DFT results

Nb6GaSn [Pm-3] was studied in G₀W₀@r²SCAN, where its G0W0/r2SCAN relative band narrowing at E<sub>F</sub> equals 3 %, its occupied bandwidth from G₀W₀ on top of r²SCAN equals 4.98 eV and its Fermi-level renormalisation factor Z from single-shot GW on r²SCAN equals 0.721. Within G₀W₀@r²SCAN, β-Nb<sub>2</sub>N is found to have a G0W0/r2SCAN relative band narrowing at E<sub>F</sub> of 0.00 %, an occupied bandwidth from G₀W₀ on top of r²SCAN of 7.89 eV and a Fermi-level renormalisation factor Z from single-shot GW on r²SCAN of 0.719. Within G₀W₀@r²SCAN, InSn<sub>2</sub>S<sub>4</sub> [C2/m, No. 12] is found to have a G0W0/r2SCAN relative band narrowing at E<sub>F</sub> of -2 %, an occupied bandwidth from G₀W₀ on top of r²SCAN of 8.04 eV and a Fermi-level renormalisation factor Z from single-shot GW on r²SCAN of 0.666. ordered HgSe<sub>0.5</sub>S<sub>0.5</sub> [P-4m2, No. 115] was studied in G₀W₀@r²SCAN, where its G0W0/r2SCAN relative band narrowing at E<sub>F</sub> equals -14 %, its occupied bandwidth from G₀W₀ on top of r²SCAN equals 7.78 eV and its Fermi-level renormalisation factor Z from single-shot GW on r²SCAN equals 0.678. In<sub>3</sub>Se<sub>2</sub>S<sub>2</sub> [R-3m, No. 166] was studied in G₀W₀@r²SCAN, where its G0W0/r2SCAN relative band narrowing at E<sub>F</sub> equals -2 %, its occupied bandwidth from G₀W₀ on top of r²SCAN equals 7.75 eV and its Fermi-level renormalisation factor Z from single-shot GW on r²SCAN equals 0.69. Within G₀W₀@r²SCAN, KSrNb<sub>2</sub>O<sub>6</sub> [P4/mmm, No. 123] is found to have a G0W0/r2SCAN relative band narrowing at E<sub>F</sub> of 8 %, an occupied bandwidth from G₀W₀ on top of r²SCAN of 0.69 eV and a Fermi-level renormalisation factor Z from single-shot GW on r²SCAN of 0.631. Sn<sub>5</sub>S<sub>6</sub> [C2/m, No. 12] was studied in G₀W₀@r²SCAN, where its G0W0/r2SCAN relative band narrowing at E<sub>F</sub> equals -2 %, its occupied bandwidth from G₀W₀ on top of r²SCAN equals 8.59 eV and its Fermi-level renormalisation factor Z from single-shot GW on r²SCAN equals 0.704. SnNb<sub>5</sub>Se<sub>8</sub> [C2/m, No. 12] was studied in G₀W₀@r²SCAN, where its G0W0/r2SCAN relative band narrowing at E<sub>F</sub> equals 0.00 %, its occupied bandwidth from G₀W₀ on top of r²SCAN equals 6.86 eV and its Fermi-level renormalisation factor Z from single-shot GW on r²SCAN equals 0.678. Within G₀W₀@r²SCAN, SrCdBi<sub>2</sub> [I4/mmm, No. 139] is found to have a G0W0/r2SCAN relative band narrowing at E<sub>F</sub> of -5 %, an occupied bandwidth from G₀W₀ on top of r²SCAN of 5.40 eV and a Fermi-level renormalisation factor Z from single-shot GW on r²SCAN of 0.719. In<sub>4</sub>GeS<sub>3</sub> [I4/mmm, No. 139] was studied in G₀W₀@r²SCAN, where its G0W0/r2SCAN relative band narrowing at E<sub>F</sub> equals -2 %, its occupied bandwidth from G₀W₀ on top of r²SCAN equals 7.58 eV and its Fermi-level renormalisation factor Z from single-shot GW on r²SCAN equals 0.74. LiSb4Te7 [P-3m1] was studied in G₀W₀@r²SCAN, where its G0W0/r2SCAN relative band narrowing at E<sub>F</sub> equals -1 %, its occupied bandwidth from G₀W₀ on top of r²SCAN equals 5.53 eV and its Fermi-level renormalisation factor Z from single-shot GW on r²SCAN equals 0.717.